DFT results

CaAlNi<sub>4</sub> (space group F-43m) / GGA-PBEsol (remark: without LO-TO splitting) / highest zone-center phonon frequency 337 cm-1
Sc<sub>2</sub>N (space group P6<sub>3</sub>mc), under biaxial strain of +3.6% in the (11-20) plane, other dimensions fixed / r²SCAN / density of states within about 0.2 eV of the Fermi level 0.788 states/eV per atom / energy relative to the unstrained cell 30.47 meV/atom / mean in-plane stress, positive in tension 7.691 GPa
Mg<sub>2</sub>Cd<sub>3</sub>S<sub>5</sub> (space group R-3m), biaxially strained by +2% in the (10-10) plane / HSE / calculated band gap 1.86 eV
Cs<sub>2</sub>KRbAu<sub>4</sub>Se<sub>4</sub> (space group Imm2), uniaxial strain ∥ [100]: -1% / r²SCAN / calculated band gap 2.04 eV
Ti<sub>2</sub>NbSn (space group Fm-3m) / GGA-PBEsol / elastic Debye temperature 312.3 K
TiNi<sub>2</sub>P<sub>2</sub> (space group I4/mmm) / GGA-PBEsol / resistivity times mean free path, ρλ (in the basal plane) 17.98 10⁻¹⁶ Ω m² / resistivity times mean free path, ρλ (along c) 21.14 10⁻¹⁶ Ω m² / Poisson's ratio (Hill average) 0.392 / longitudinal speed of sound in a polycrystal 6.387 km/s / transverse speed of sound in a polycrystal 2.690 km/s / elastic Debye temperature 395.7 K
CaMgAg<sub>4</sub> (space group F-43m) / MACE-MPA-0 (machine-learned potential) / bulk modulus 56 GPa
HfZrO4 (space group I41/a) / HSE / calculated band gap 5.96 eV